formula & space group & method & remark & result \\
\hline
InPt$_2$Y & Fm-3m & HSE & - & calculated bandgap energy 0.00 eV \\
Y$_2$PTe & R-3m & HSE & without LO-TO splitting & top zone-centre optical mode 301 cm⁻¹ \\
In$_2$AuIr & Fm-3m & BEEF-vdW & - & lowest ω$_{opt}$(Γ) (< 0 if imaginary) 56.68 cm⁻¹ \\
LuAcO$_3$ & Cm & DD-PBE0 & doubtful: the cell's symmetry or starting geometry may have kept it from a lower structure & calculated bandgap energy 5.91 eV \\